CsNa₃Li₁₂Ge₄O₁₆ (I4/m), (001) slab
functional: r²SCAN
E_vac − E_VBM: 5.23 eV

CuCd₂InS₄ (Pmn2₁), neutral Va_Cu
functional: r²SCAN
M_tot(with vacancy) − M_tot(pristine): 0.00 μB

FeCo₃ (Pm3̄m), (111) slab
functional: r²SCAN
electron work function: 5.15 eV

Ag₆Mo₁₀O₃₃ (P1̄)
functional: HSE
calculated minimum vertical gap between the valence and conduction bands: 3.15 eV
calculated E_gap with SO coupling: 3.06 eV

GaAlSb₂ (R3m)
functional: GGA-PBEsol
net spin moment: 0.00 μB/atom

AgCd2AlS4 (I-42m)
functional: G₀W₀@r2SCAN (with r2SCAN's spin-orbit coupling added)
calculated direct QP gap (G₀W₀+SOC): 2.76 eV
calculated minimum direct gap minus fundamental gap from G0W0 with spin-orbit coupling: 0.02 eV

Sr₂₃CaHf₄O₃₂ (Cmmm)
functional: r2SCAN0
volume: 17.0 Å^3/atom

Nb₃Te₄ (P6₃/m), (101̄0) slab
functional: GGA-PBEsol
specific surface energy: 0.59 J/m²

MgCrN₂ (R3̄m)
functional: r2SCAN+rVV10
net spin moment: 0.50 μB/atom

Er2MgSe4 (Pnma), (101) surface, against: water
functional: band alignment in G0W0 (on r2SCAN's bands)
remark: about 1.5 eV more on a face of like energy; 4f levels left out
E_vac − E_VBM at the G0W0 level: 6.25 eV
E_vac − E_CBM (G_0W_0): 2.57 eV
depth of the G₀W₀ valence band maximum below the water oxidation level at pH 7: 1.00 eV

TiAl3-type VPd₃
functional: r²SCAN
formation energy per atom: -0.28 eV atom⁻¹

dicobalt boride (Co₂B) (I4/mcm)
functional: r2SCAN+rVV10
bulk modulus: 287 GPa